Calculated properties

1. Hf7Ta (Im-3m): RPA@r2SCAN (remark: doubtful: the cell and its end members may not have kept one structure) mixing enthalpy (reference states: Ta and Hf, both in space group Im-3m) 21.54 meV/atom